{"formula": "rhombohedral HgBiAs(11-20)", "sg": "No. 160", "case": "10.0 Å thick film", "xc": "HSE06 hybrid DFT", "remark": "doubtful: this k-mesh is coarse for a metal", "conduction band minimum below the vacuum level [eV]": 3.59}
{"formula": "La3AuS6", "sg": "P-1", "case": "(110) surface, 10.7 Å film", "xc": "PBEsol+D3", "remark": "doubtful: the cells may differ in a second way, such as a distortion that only some of them made, so their differences needn't come from the stated change", "conduction band minimum below the vacuum level [eV]": 4.60}
{"formula": "orthorhombic RbInPo(110)", "sg": "No. 63", "case": "8.9 Å thick film", "xc": "r2SCAN meta-GGA", "conduction band minimum below the vacuum level [eV]": 3.67}
{"formula": "monoclinic Mo2SeTe3", "sg": "No. 8", "case": "2D sheet, layer count 1", "xc": "rSCAN", "remark": "doubtful", "conduction band minimum below the vacuum level [eV]": 4.12}
{"formula": "MgCN2", "sg": "R-3m", "case": "(10-10) surface, 7.5 Å film", "xc": "HISS", "conduction band minimum below the vacuum level [eV]": 3.49}
{"formula": "TlTaF6", "sg": "R-3m", "case": "(11-20) surface, 3.9 Å film", "xc": "r2SCAN meta-GGA", "conduction band minimum below the vacuum level [eV]": 3.18}
{"formula": "trigonal Rb2NaMnH6(11-20)", "sg": "No. 164", "case": "5.9 Å thick film", "xc": "HSE06 hybrid DFT", "conduction band minimum below the vacuum level [eV]": 1.34}
{"formula": "HfZrSn2S8", "case": "(100)-oriented film, thickness ≈ 12 Å", "xc": "optB88-vdW", "conduction band minimum below the vacuum level [eV]": 5.84}
{"formula": "monoclinic BaAgSbSe3(010)", "sg": "No. 11", "case": "6.3 Å thick film", "xc": "HSE06 hybrid DFT", "conduction band minimum below the vacuum level [eV]": 3.48}
{"formula": "Cs2ThI6", "sg": "P-3m1", "case": "(0001) surface, 13.7 Å film", "xc": "DFT (PBEsol)", "conduction band minimum below the vacuum level [eV]": 2.70}
{"formula": "hexagonal BaCdOS(11-20)", "sg": "No. 186", "case": "8.3 Å thick film", "xc": "r2SCAN+D3(BJ)", "conduction band minimum below the vacuum level [eV]": 2.19}
{"formula": "HfO2", "sg": "P42/nmc", "case": "(101) surface, 14.6 Å film", "xc": "HISS+SOC", "conduction band minimum below the vacuum level [eV]": 1.66, "experiment": "HfO2 (phase not stated): electron affinity 2.5 eV"}
{"formula": "trigonal KCaSbI6(11-20)", "sg": "No. 149", "case": "11.8 Å thick film", "xc": "DFT (PBEsol)", "conduction band minimum below the vacuum level [eV]": 4.29}
{"formula": "tetragonal CaTaNO2(100)", "sg": "No. 140", "case": "5.4 Å thick film", "xc": "r2SCAN meta-GGA", "conduction band minimum below the vacuum level [eV]": 2.42}
{"formula": "orthorhombic Cd2SeTe(100)", "sg": "No. 31", "case": "6.7 Å thick film", "xc": "HSE06@PBE", "conduction band minimum below the vacuum level [eV]": 3.76}
{"formula": "Ca3Ag2F8", "sg": "P2/m", "case": "(100) surface, 13.3 Å film", "xc": "DFT-LDA", "conduction band minimum below the vacuum level [eV]": 4.21}
{"formula": "monoclinic CsAuSe3(001)", "sg": "No. 15", "case": "7.1 Å thick film", "xc": "HSE06 hybrid DFT", "conduction band minimum below the vacuum level [eV]": 2.97}
{"formula": "K2CdSiTe4", "case": "(100)-oriented film, roughly 13 angstroms thick, using the ordered phase's crystallographic axes", "xc": "HSE12s", "conduction band minimum below the vacuum level [eV]": 3.83}
{"formula": "3R-CuAlO2(11-20)", "case": "8.5 Å thick film", "xc": "r2SCAN-L", "conduction band minimum below the vacuum level [eV]": 2.85}
{"formula": "half-Heusler ScNiBi(110)", "sg": "No. 216", "case": "10.9 Å thick film", "xc": "HSE06 hybrid DFT", "conduction band minimum below the vacuum level [eV]": 3.54}
{"formula": "trigonal RbCrSe2(11-20)", "sg": "No. 164", "case": "5.7 Å thick film", "xc": "HSEsol", "remark": "doubtful: the run may have ended in a false, metastable or unconverged electronic or spin state", "conduction band minimum below the vacuum level [eV]": 3.42}
{"formula": "MnPt2Se6", "case": "2D sheet", "xc": "HISS", "conduction band minimum below the vacuum level [eV]": 5.26}
{"formula": "Cd2Hg3STe4", "sg": "Cm", "case": "(010) surface, 4.5 Å film", "xc": "HSE06 hybrid DFT", "conduction band minimum below the vacuum level [eV]": 3.47}
{"formula": "orthorhombic RbTl2F7(100)", "sg": "No. 65", "case": "3.4 Å thick film", "xc": "N12", "conduction band minimum below the vacuum level [eV]": 6.53}
{"formula": "Ga2SeTe2", "sg": "Cc", "case": "(010) surface, 7.0 Å film", "xc": "HSE06 hybrid DFT", "conduction band minimum below the vacuum level [eV]": 3.71}
{"formula": "hexagonal Sc2CS(11-20)", "sg": "No. 194", "case": "6.8 Å thick film", "xc": "N12", "conduction band minimum below the vacuum level [eV]": 2.95}
{"formula": "orthorhombic K3H2F(100)", "sg": "No. 71", "case": "3.9 Å thick film", "xc": "r2SCAN+rVV10", "conduction band minimum below the vacuum level [eV]": 0.42}
{"formula": "orthorhombic BaMgO2(010)", "sg": "No. 62", "case": "8.7 Å thick film", "xc": "DFT-LDA", "conduction band minimum below the vacuum level [eV]": 1.19}
{"formula": "GaTeSiAs", "sg": "P3m1", "case": "sheet, 2 layers", "xc": "vdW-DF-C09", "remark": "doubtful", "conduction band minimum below the vacuum level [eV]": 4.48}
{"formula": "alpha-TeO2(101)", "sg": "No. 92", "case": "8.1 Å thick film", "xc": "HSE06 hybrid DFT", "conduction band minimum below the vacuum level [eV]": 3.34}
{"formula": "trigonal Cd2Hg2SSe3(11-20)", "sg": "No. 156", "case": "8.6 Å thick film", "xc": "DFT-LDA", "conduction band minimum below the vacuum level [eV]": 4.68}
{"formula": "orthorhombic ZnInNO(010)", "sg": "No. 26", "case": "17.4 Å thick film", "xc": "optB88-vdW", "conduction band minimum below the vacuum level [eV]": 5.51}